First-principles data

According to r²SCAN, Ga3VTi4 in No. 139 has a unit-cell parameter a of 4.380 Å and a lattice constant c of 12.79 Å.
According to GGA-PBEsol, the In_V defect in V4PS8 in No. 216 (on 1 of 8 sublattice sites) has a unit-cell parameter a of 9.658 Å, an average distance from the dopant site to its 9 nearest neighbors of 2.843 Å and a ΔV_atom/V_atom of 6.597 %.
At the r²SCAN level, Ni substituting for V in Ti2VCN2 in I4/mmm (1 in 5) shows a unit-cell parameter a of 2.949 Å, a lattice constant c of 12.94 Å, an average distance from the dopant site to its 6 nearest neighbors of 2.140 Å and a ΔV_atom/V_atom of 0.411 %.
According to r²SCAN, Si3GeSn2 in No. 156 has a unit-cell parameter a of 4.104 Å and a lattice constant c of 20.62 Å.
At the r²SCAN level, Hf3Sc2N4 in No. 164 shows a unit-cell parameter a of 3.200 Å, a lattice constant c of 12.96 Å, a density ρ of 9.845 g/cm³, a mean nearest-neighbour distance of 2.237 Å and a shortest interatomic contact of 2.229 Å.
At the rVV10 level, Ga substituting for Sn in SnH2F2 in P21 (1 in 6) shows a unit-cell parameter a of 5.180 Å, a unit cell dimension b of 5.151 Å, a lattice constant c of 5.751 Å, an average distance from the dopant site to its 4 nearest neighbors of 2.004 Å and a ΔV_atom/V_atom of -1.194 %.
According to r²SCAN, V2HfBaO8 in No. 164 has a unit-cell parameter a of 5.614 Å and a lattice constant c of 7.292 Å.
At the r²SCAN level, the Si_P defect in Ga4NPAs2 in No. 25 (on 1 of 4 sublattice sites) shows a unit-cell parameter a of 3.733 Å, a unit cell dimension b of 7.605 Å, a lattice constant c of 5.327 Å, an average distance from the dopant site to its 4 nearest neighbors of 2.391 Å and a ΔV_atom/V_atom of 0.318 %.